Computed values

r2SCAN+rVV10 predicts that the etch step (*Si)Si(OH)3 + H2O(g) + H2O(g) → *SiH + H2O(g) + Si(OH)4(g) (H2O breaking the last Si-Si back bond, with a second H2O as the proton's relay; once the site has reacted with 2 H2O) on (111) surface of silicon with every outermost atom terminated by a single hydrogen atom (1.15 nm² surface cell) (remark: not checked against measurements) has a ΔE_ads of the co-adsorbed reactant pair (negative if favorable) of -1.05 eV.
HSE06-D3(BJ)//r2SCAN+rVV10 with a ωB97M-V cluster correction predicts that the etch step (*O)3SiBr + HF(g) + H2O(g) → (*O)2SiBrF + *OH + H2O(g) (HF breaking the Si-O back bond, with H2O as the proton's relay) on α-cristobalite SiO2(101) with 4.9 single silanols per nm² (1.63 nm² cell) (remark: not checked against measurements) has a ΔE_ads of the co-adsorbed reactant pair (negative if favorable) of -1.25 eV, a net energy change from isolated reactants to isolated products of 0.70 eV and an adsorbed product complex energy with respect to the isolated reactants of 0.01 eV.
HSE06-D3(BJ)//r2SCAN+rVV10 with a ωB97M-V cluster correction predicts that the etch step (*Ge)(*GeH)2GeH + HF(g) + H2O(g) → (*Ge)(*GeH)2GeF + H2(g) + H2O(g) (HF replacing H, with H2O as the proton's relay) on (110) surface of germanium with every outermost atom terminated by a single hydrogen atom (1.36 nm² surface cell) (remark: not checked against measurements) has a ΔE_ads of the co-adsorbed reactant pair (negative if favorable) of -0.62 eV, a net energy change from isolated reactants to isolated products of -0.32 eV, an adsorbed product complex energy with respect to the isolated reactants of -0.66 eV and a ΔE_des for removal of both gas-phase products of 0.34 eV.
HSE06-D3(BJ)//r2SCAN+rVV10 predicts that the etch step (*Ge)(*GeH)(*Si)Si(OH) + H2O(g) + H2O(g) → (*Ge)(*Si)Si(OH)2 + *GeH2 + H2O(g) (H2O breaking the Si-Ge dimer bond, with a second H2O as the proton's relay) on slab of Si0.5Ge0.5(100) with OH and H bonded to the Si and Ge atoms of each dimer, respectively, on alternating sides of the row (scission of the 2.46 Å bond at the Si center initially coordinated by one O (1.66 Å), one Si (2.36 Å) and two Ge (2.40, 2.46 Å), 1.22 nm² cell) (remark: not checked against measurements; one random arrangement of the alloy) has a ΔE_ads of the co-adsorbed reactant pair (negative if favorable) of -1.20 eV, a net energy change from isolated reactants to isolated products of -0.94 eV, an adsorbed product complex energy with respect to the isolated reactants of -1.55 eV and an E_des of the gaseous product of 0.61 eV.
r2SCAN+rVV10 predicts that the etch step (*N)2(*NH)SiF + HF(g) + HF(g) → (*N)(*NH)SiF2 + *NH + HF(g) (HF breaking the Si-N back bond (to *N), with a second HF as the proton's relay) on β-Si3N4(0001) with 6.0 OH and 6.0 NH per nm² (1.50 nm² cell) (remark: not checked against measurements; the surface is metastable, as it has a lower form) has a ΔE_ads of the co-adsorbed reactant pair (negative if favorable) of -1.05 eV, a net energy change from isolated reactants to isolated products of -0.13 eV, a ΔE on going from isolated reactants to isolated products at the preferred site among those tested of -0.28 eV and an adsorbed product complex energy with respect to the isolated reactants of -0.43 eV.
RPBE//r2SCAN+rVV10 predicts that the etch step (*C)3SiH + HF(g) + H2O(g) → (*C)3SiF + H2(g) + H2O(g) (HF replacing H, with H2O as the proton's relay) on H-covered 4H-SiC(0001) with one adatom bound to each topmost Si (0.98 nm² surface cell) (remark: not checked against measurements; on the hexagonally stacked one of this polytype's two terraces) has a ΔE_ads of the co-adsorbed reactant pair (negative if favorable) of -0.28 eV, a net energy change from isolated reactants to isolated products of -1.12 eV, an adsorbed product complex energy with respect to the isolated reactants of -1.14 eV and a ΔE_des for removal of both gas-phase products of 0.02 eV.
ωB97M-V//r2SCAN+rVV10 gives the etch step *Ga + *OH + HF(g) + H2O(g) → *Ga-F + H2O(g) + H2O(g) (HF turning OH into H2O, with H2O as the proton's relay, with its F going to Ga) on a-InGaZnO4 with 6.9 OH/nm² (1.16 nm² surface cell) (remark: not checked against measurements; one patch of a glass that a learned potential made; the surface is metastable, as it has a lower form) a pre-reaction coadsorption energy of both molecules, negative when bound of -1.55 eV, an energy of reaction between the separated reactants and the separated products of -0.34 eV, an energy of the separated products relative to the separated reactants, at the most favourable site found of -0.38 eV, a final-state energy before desorption, relative to the separated reactants of -1.68 eV and an energy to desorb both gaseous products of 1.34 eV.